Calculated properties

crystal & case & method & remark & result \\
\hline
a-HfO$_2$ slab with 6.7 surface OH per nm² & reaction HfCl4 → HfCl3* + Cl* at a full inhibitor layer of FC6H4NH2 (bound by FC6H4NH2 + OH* → C6H5NF* + H2O; 3.3 per nm²), supercell area 1.19 nm², p$_{gas}$ = 10 Pa & transition-state theory on ωB97M-V//r2SCAN+rVV10 & not checked against measurements; from a constrained structure, not a true saddle; one patch of a glass that a learned potential made; the top may be a constrained point on the way into the layer; the top of the way in, as none of the reaction's own was located; with estimated vibrations & log10 of the rate constant from the adsorbed state in s⁻¹ at 250 °C 5.2 \\
pristine W(110) & reaction SiMe2(tBu)(NMe2) → SiMe2(tBu)* + NMe2* (SiMe2(tBu)(NMe2) = (tert-butyl)(dimethylamino)dimethylsilane), supercell area 1.13 nm², p$_{gas}$ = 10 Pa & transition-state theory on rev-vdW-DF2//r2SCAN+rVV10 & this method missed its lab check on sticking probabilities; with estimated vibrations & log10 of the rate constant from the adsorbed state in s⁻¹ at 250 °C 4.9 \\
a-SiO$_2$ slab with 4.1 surface OH per nm² & reaction O-H* + Ta(NtBu)(NMe2)3 → O-Ta(NHtBu)(NMe2)3* (Ta(NtBu)(NMe2)3 = (tert-butylimido)tris(dimethylamido)tantalum) at a full inhibitor layer of (dimethylamino)trimethylsilane (bound by SiMe3(NMe2) + H* → SiC3H9* + C2H7N; 2.8 per nm²), supercell area 1.45 nm², p$_{gas}$ = 10 Pa & transition-state theory on ωB97M-V//r2SCAN+rVV10 & not checked against measurements; one patch of a glass that a learned potential made; the slab has a lower form; with estimated vibrations & log10 of the rate constant from the adsorbed state in s⁻¹ at 250 °C -9.5 \\
pristine Cu(111) & reaction Ru(EtCp)2 → C14H17Ru* + H* (by C-H scission; Ru(EtCp)2 = bis(ethylcyclopentadienyl)ruthenium) at a full inhibitor layer of butylphosphonic acid (bound by BuPO3H2 → PC4H10O3* + ½ H2; 5.4 per nm²), less one molecule per cell,, supercell area 1.48 nm², p$_{gas}$ = 10 Pa & transition-state theory on rev-vdW-DF2//r2SCAN+rVV10 & not checked against measurements; an unconfirmed saddle; the inhibitors move aside, over an unknown barrier; the reference layer relaxed to a lower form; with estimated vibrations & log10 of the rate constant from the adsorbed state in s⁻¹ at 250 °C -13.2 \\
clean (100) surface of TiN & reaction [C4H7O]* + MoO2Cl2 → Cl* + [C4H7O]MoO2Cl* at a full inhibitor layer of butanal (bound by butanal → C4H7O* + ½ H2; 5.6 per nm²), supercell area 1.78 nm², p$_{gas}$ = 10 Pa & transition-state theory on optB88-vdW//r2SCAN+rVV10 & not checked against measurements; from a constrained structure, not a true saddle; its electronic state is in doubt; the top may be a constrained point on the way into the layer; with estimated vibrations & log10 of the rate constant from the adsorbed state in s⁻¹ at 400 °C 2.4 \\
pristine Ru(0001) & reaction [C4H9S]* + Al(iBu)3 → iBu* + [C4H9S]Al(iBu)2 (Al(iBu)3 = triisobutylaluminium) at a full inhibitor layer of butanethiol (bound by BuSH → C4H9S* + ½ H2; 5.7 per nm²), less one molecule per cell,, supercell area 1.57 nm², p$_{gas}$ = 10 Pa & transition-state theory on rev-vdW-DF2//r2SCAN+rVV10 & not checked against measurements; a higher saddle may lie on the way; an inhibitor lifts off the surface, over an unknown barrier; an unconfirmed saddle; with estimated vibrations & log10 of the rate constant from the adsorbed state in s⁻¹ at 250 °C -7.3 \\